DFT results

GGA-PBEsol predicts that Ti3CN2 (P-3m1) has an electronic density of states near the Fermi level (within about 0.4 eV) of 0.353 states/eV per atom.
GGA-PBE predicts that tantalum at the molybdenum position (site 1 of 2) in ordered W0.5Mo0.5N (P3m1, No. 156) (with 12.5% tantalum) has an electronic density of states near the Fermi level (within about 0.4 eV) of 0.360 states/eV per atom.
vdW-DF2 predicts that a neutral V interstitial in NbVMo2S8 (P-6m2) (36-atom cell) has an electronic density of states near the Fermi level (within about 0.4 eV) of 0.385 states/eV per atom, a spin polarisation near the Fermi level of -6.62 %, a total magnetic moment per cell of 4.507 μB and a max. atomic spin moment ms of 2.004 μB.
GGA-PBE predicts that a neutral Pt-on-Si antisite (4-fold site) in Pt2Si3 (P63/mmc) (30-atom cell) has an electronic density of states near the Fermi level (within about 0.4 eV) of 0.285 states/eV per atom.
GGA-PBEsol predicts that substitutional manganese in hcp cobalt (1 out of 36) has an electronic density of states near the Fermi level (within about 0.4 eV) of 1.060 states/eV per atom, a spin polarisation near the Fermi level of -36.28 % and a max. atomic spin moment ms of 2.283 μB.
LAK predicts that In substituting for Sn in SnGe5 (P3m1) (1 in 4) has an electronic density of states near the Fermi level (within about 0.4 eV) of 0.106 states/eV per atom.
r²SCAN gives neutral interstitial oxygen in PdAu (R-3m, No. 166) (biaxially strained by +0.8% in the (0001) plane ({111} in cubic notation), cell of 32 atoms) an electronic density of states near the Fermi level (within about 0.4 eV) of 0.556 states/eV per atom.
GGA-PBE gives hcp Cd (P63/mmc) (under +2% of biaxial strain in the (0001) plane) (remark: doubtful) an electronic density of states near the Fermi level (within about 0.4 eV) of 0.337 states/eV per atom.
GGA-PBEsol gives gallium at the silicon position (site 3 of 5) in ordered WGe0.25Si1.75 (Amm2, No. 38) (1 out of 14) an electronic density of states near the Fermi level (within about 0.4 eV) of 0.195 states/eV per atom.
GGA-PBE predicts that boron at the nitrogen position (next to 4 Hf and 2 Ti) in HfTi2N3 (I4/mmm, No. 139) (1 out of 15) has an electronic density of states near the Fermi level (within about 0.4 eV) of 0.386 states/eV per atom.
r²SCAN predicts that boron at the silicon position (site 1 of 3) in Si3C (Imm2, No. 44) (with 3.33% boron) has an electronic density of states near the Fermi level (within about 0.4 eV) of 0.090 states/eV per atom.
GGA-PBEsol predicts that zinc at the indium position in InBSb2 (P-4m2, No. 115) (with 25% zinc) has an electronic density of states near the Fermi level (within about 0.4 eV) of 0.221 states/eV per atom.
GGA-PBE predicts that a neutral native rhodium interstitial in rhodium metal (27-atom simulation cell) has an electronic density of states near the Fermi level (within about 0.4 eV) of 1.370 states/eV per atom.
RPBE gives a neutral vacant tin site in MgCuSn (F-43m, No. 216) (24-atom simulation cell) (remark: doubtful) an electronic density of states near the Fermi level (within about 0.4 eV) of 0.369 states/eV per atom.
optB88-vdW predicts that an atomically thin sheet of TaMoS4 has an electronic density of states near the Fermi level (within about 0.4 eV) of 0.461 states/eV per atom.
GGA-PBE gives a neutral vacant lithium site in LiBSTe (Pmm2, No. 25) (32-atom simulation cell) an electronic density of states near the Fermi level (within about 0.4 eV) of 0.162 states/eV per atom.